When a surface Mo atom (bonded to 10 Mo, and to C of the adsorbate; level with the adsorbate-free surface's top heavy atom) beside intact adsorbed Mo(C6H6)2 on bare Mo(110) surface (areal coverage of 0.89 per square nanometer) is calculated with RPBE ΔSCF on r²SCAN+rVV10 geometries (remark: its lab check passed, but had no case like this; partly dissociated, with a bond stretched by over 18%; at best metastable, as a reacted form is lower), the core-level Mo 3d5/2 binding energy (from the Fermi level, calibrated to one measured line) is 227.75 eV and the core-level Mo 3d5/2 binding-energy shift (relative to the substrate's own line) is -0.15 eV.